Simulation summary

Crystal; Functional; Remark; Migration barrier of the pair of substitutional Ir and a vacancy on Rh sites [eV]
iridium diffusing through bulk rhodium; RPBE; the same calculation in r2SCAN missed its lab check; 2.12